First-principles data

Task: estimate the r²SCAN result for the (310) cubic Fe13Ge3 surface (Pm-3m, no. 221).
Answer: specific surface energy 2.0 J m⁻²

Q: What does r²SCAN give for the (102) surface of CaAu3Sn2 (Pnma)?
A: The specific surface energy is 0.6 J m⁻².

Task: estimate the r²SCAN result for the (001) orthorhombic BaAu2In2 surface (Pnma, no. 62).
Answer: specific surface energy 0.7 J m⁻²

Task: estimate the r²SCAN result for the (01-12) rhombohedral YMgCu10 surface (R3m, no. 160).
Answer: specific surface energy 1.4 J m⁻²

Q: What does r²SCAN give for the (010) orthorhombic BaSi2 surface (Pnma, no. 62)?
A: The specific surface energy is 0.5 J m⁻².

Q: What does r2SCAN+rVV10 give for the (102) chalcopyrite ZnSiAs2 surface?
A: The specific surface energy is 0.9 J m⁻².

Task: estimate the r²SCAN result for the (10-10) hexagonal ThRu3B2 surface (P6/mmm, no. 191).
Answer: specific surface energy 2.3 J m⁻²

Q: What does r²SCAN give for the (331) monoclinic W15IrB16 surface (C2, no. 5)?
A: The specific surface energy is 2.4 J m⁻².

Q: What does r²SCAN give for the (010) surface of HfGaGe (Cmcm)?
A: The specific surface energy is 1.2 J m⁻².

Task: estimate the r²SCAN result for the (210) pyrite-type CdSe2 surface.
Answer: specific surface energy 0.3 J m⁻²

Task: estimate the r²SCAN result for the (114) tetragonal La3Ni2B2N3 surface (I4/mmm, no. 139) (spin polarization neglected).
Answer: specific surface energy 1.2 J m⁻²

Q: What does r²SCAN give for the (0001) rhombohedral InAlO2 surface (R-3m, no. 166)?
A: The specific surface energy is 0.6 J m⁻².